Computed values

Crystal & Symmetry & Case & Method & Remark & Formation energy E$_f$ [eV] \\
\hline
Y$_2$AgGe$_2$ & P4/mbm & neutral N interstitial (N$_{i}$), 30-atom host supercell, chemical potentials taken from the elemental phases & r²SCAN+SOC & doubtful: it includes the strain energy of another functional's geometry & -1.4 \\
ordered W$_{0.75}$Mo$_{0.25}$S$_{0.75}$Te$_{1.25}$ & P1 & neutral Te-site vacancy (V$_{Te}$) (site 3 of 5), 24-atom host supercell, chemical potentials taken from the elemental phases & HSE & doubtful: it includes the strain energy of another functional's geometry & 2.6 \\
Fe$_5$Co$_7$Pt$_2$ & C2/m & neutral Fe-on-Co antisite (Fe$_{Co}$) (next to 6 Co, 7 Fe and 1 Pt), 28-atom host supercell, chemical potentials taken from the elemental phases & HSE & doubtful: it includes the strain energy of another functional's geometry & 0.6 \\
ordered GeS$_{0.4}$Se$_{0.4}$Te$_{0.2}$ & Cm & neutral Se-site vacancy (V$_{Se}$) (site 2 of 2), 30-atom host supercell, chemical potentials taken from the elemental phases & BLYP & doubtful: it includes the strain energy of another functional's geometry & 1.4 \\
GdRu$_3$B$_2$ & P6/mmm & neutral B-site vacancy (V$_{B}$), 36-atom host supercell, chemical potentials taken from the elemental phases & HSE & doubtful: it includes the strain energy of another functional's geometry & 2.7 \\
TiCrCo2 & P4/mmm & neutral Co-on-Ti antisite, 32-atom cell, from the pure elements & LDA & doubtful: it includes the strain energy of another functional's geometry & 2.1 \\
RuPt4 & I4/m & neutral H interstitial, 30-atom cell, Pt-rich & SevenNet-l3i5 (machine-learned potential) & - & 1.3 \\
Ag$_{10}$In$_3$SnSb$_2$ & Pm & neutral In-on-Ag antisite (In$_{Ag}$) (site 3 of 10), 32-atom host supercell, chemical potentials taken from the elemental phases & GGA-PBEsol & - & 0.4 \\
CdGa2SiO6 & P-3m1 & neutral Ga vacancy, 40-atom cell, from the pure elements & MACE-MPA-0 (machine-learned potential) & - & 7.4 \\
Zr2TaNbTe8 & P-3m1 & neutral Te vacancy (site 3 of 4), 36-atom cell, from the pure elements & r²SCAN & doubtful: it includes the strain energy of another functional's geometry & 2.5 \\
CuInHfO$_4$ & Pmc2$_1$ & neutral Hf-site vacancy (V$_{Hf}$), 28-atom host supercell, chemical potentials taken from the elemental phases & GGA-PBEsol & - & 8.9 \\
Cs$_2$MgFeC$_6$N$_6$ & Fm-3m & neutral C-site vacancy (V$_{C}$), 32-atom host supercell, chemical potentials taken from the elemental phases & GGA-PBEsol & - & 3.3 \\
WMoIrAg & Pmm2 & neutral Mo-on-W antisite (Mo$_{W}$) (next to 6 Ag, 2 Ir and 4 W), 32-atom host supercell, chemical potentials taken from the elemental phases & HSE & doubtful: it includes the strain energy of another functional's geometry & -0.3 \\
Rh$_4$PdAl$_5$ & P4/mmm & neutral Rh-site vacancy (V$_{Rh}$) (site 1 of 2), 40-atom host supercell, chemical potentials taken from the elemental phases & r²SCAN-L & doubtful: it includes the strain energy of another functional's geometry & 2.1 \\
cubic perovskite KCuF$_3$ & - & neutral F-site vacancy (V$_{F}$), 40-atom host supercell, chemical potentials taken from the elemental phases & r²SCAN & - & 3.2 \\
GaAl$_6$P$_3$As$_4$ & Imm2 & neutral Al-site vacancy (V$_{Al}$) (site 1 of 6), 28-atom host supercell, chemical potentials taken from the elemental phases & r²SCAN+D4 & - & 4.6 \\
TaCoAl$_5$ & P4/mmm & neutral Ta-site vacancy (V$_{Ta}$), 28-atom host supercell, chemical potentials taken from the elemental phases & WC & doubtful: it includes the strain energy of another functional's geometry & 0.1 \\
Rh$_2$CuGe & Fm-3m & neutral Cu-on-Ge antisite (Cu$_{Ge}$), 32-atom host supercell, chemical potentials taken from the elemental phases & MACE-MPA-0 (machine-learned potential) & - & 1.6 \\
Ta$_5$BGe$_3$ & P6$_3$/mcm & neutral Ge-site vacancy (V$_{Ge}$), 36-atom host supercell, chemical potentials taken from the elemental phases & r²SCAN & - & 2.3 \\
YbRh$_2$Si$_2$ & I4/mmm & neutral Rh-site vacancy (V$_{Rh}$), 25-atom host supercell, chemical potentials taken from the elemental phases & MS2 & doubtful: it includes the strain energy of another functional's geometry & 3.4 \\
Zr$_3$GeO$_8$ & I-42m & neutral native O interstitial (O$_{i}$), 24-atom host supercell, chemical potentials taken from the elemental phases & r²SCAN+D3(BJ) & - & 2.3 \\
TaW$_3$S$_4$Se$_4$ & Imm2 & neutral native Ta interstitial (Ta$_{i}$), 24-atom host supercell, chemical potentials taken from the elemental phases & rVV10 & doubtful: the cells may differ in a second way, such as a distortion that only some of them made, so their differences needn't come from the stated change & 1.4 \\
MoRh2Al & P4/mmm & neutral Mo vacancy, 32-atom cell, from the pure elements & HSE & doubtful: it includes the strain energy of another functional's geometry & 3.5 \\
Sr$_2$AuSb & Fm-3m & neutral Au-site vacancy (V$_{Au}$), 32-atom host supercell, chemical potentials taken from the elemental phases & r²SCAN & - & 1.1 \\